SCAN run on tetragonal NbPd [#129] finished: DOS within ~0.2 eV of E_F = 0.714 states/eV per atom, avg. Fermi velocity v_F = 3.966 10⁵ m/s